DFT results

At the PBE+D3 level, AlGa2PAs2 (space group I-4m2) shows a calculated band gap Eg of 1.4 eV.